indium tungsten nitride (InW2N5) (Cccm, No. 66)
functional: r²SCAN
V/N: 21 Å³ per atom

cobalt manganese selenide (Co3MnSe4) (P4/nmm, No. 129)
functional: r2SCAN+rVV10
V/N: 19 Å³ per atom

cobalt iron oxide (CoFe3O6) (R3, No. 146)
functional: r²SCAN
net magnetic moment μ: 0.5 μB per atom

Mn4Li4CN2S (Pnc2, No. 30)
functional: r²SCAN
V/N: 12 Å³ per atom